Calculations on an O atom (bonded to 1 In, 1 Ga and 1 Zn; 3.63 Å from the defect) at an O vacancy holding one H (charge +1; as H on metal; the missing O was bonded to 1 In, 1 Ga and 1 Zn; nearest metals In at 1.7 Å, Ga at 2.1 Å, Zn at 2.2 Å, Zn at 2.8 Å and Ga at 3.0 Å) in a-InGaZnO4 (cooling rate 3 K/ps) with LAK on r2SCAN geometries (remark: such values missed their lab check; a learned potential made the glass) yield a ¹⁷O quadrupole coupling C_Q (eQV_zz/h) of 4.75 MHz.